Calculated properties

wurtzite GaN, iridium interstitial (Ir(i)), charge 0, spin 1/2, about Cs symmetry, nucleus: Ga with 4 N at 1.91 to 2.06 Å and 1 Ir at 2.43 Å, 2.43 Å from the atom with the most spin, mean of 2 alike
functional: HSE
remark: the isotropic part lacks core polarization
gallium-69 hyperfine parameter along the principal axis of weakest coupling: -92.3 MHz
middle principal value of A(⁶⁹Ga) by magnitude: -105 MHz
⁶⁹Ga A-tensor eigenvalue of largest magnitude: -109 MHz